Simulation summary

| Compound | Case | Theory | Remark | Result |
|---|---|---|---|---|
| a-InGaZnO (In:Ga:Zn = 3:2:1) | O atom (of a hydroxyl; neighbours In at 2.15 Å (which has 6 O), In at 2.19 Å (5 O), Zn at 2.42 Å (5 O); H at 0.985 Å; 0.98 Å from the defect) at interstitial H (charge +1; as a hydroxyl; nearest metals In at 2.4 Å, In at 2.6 Å, Ga at 2.6 Å, Ga at 2.6 Å and Zn at 2.7 Å), broadening of 1 eV, energy axis shifted so the ZnO peak matches experiment | LAK with a full core hole on r2SCAN geometries | not checked against measurements; a learned potential made the glass | O K-edge XAS peak cross-section (1st of 3 peaks) 0.92 Mb; O K-edge XAS intensity at the top of peak 2 of 3 (as a cross section) 1.25 Mb; O K-edge XANES intensity at the top of peak 3 of 3 (as a cross section) 1.15 Mb |
| amorphous Ga-Zn-O with Ga:Zn = 2:1 | Ga atom (bonded to 4 O; 3.43 Å from the defect) at an O vacancy (charge 0; the missing O was bonded to 2 Ga and 2 Zn; nearest metals Ga at 1.6 Å, Ga at 1.8 Å, Zn at 2.5 Å, Zn at 2.6 Å and Zn at 2.8 Å) | HSE06 on r2SCAN geometries | such values missed their lab check; a learned potential made the glass | C_Q(⁷¹Ga) 10.8 MHz |
| baddeleyite (zirconium(IV) oxide) | complex formed by the F interstitial and Ti replacing Zr, charge -2, spin 1/2, about C1 symmetry, nucleus: Ti with 7 O at 1.97 to 2.44 Å, part of the defect and with the most spin | PBEsol on HSE06 geometries | transition-metal guests' couplings missed their lab check; much of the isotropic part may be the PAW potential's error; the orbital term is left out, and may be large | ⁴⁷Ti isotropic hyperfine coupling constant 30.0 MHz |
| bcc columbium | substitutional Y impurity | RPBE | the same calculation in PBEsol missed its lab check | trace of the relaxation volume tensor 10.3 Å³; strain derivative of the formation energy under tensile biaxial strain in the (110) plane -55 meV/%; formation energy change per unit tensile strain under [100] uniaxial stress -31 meV/% |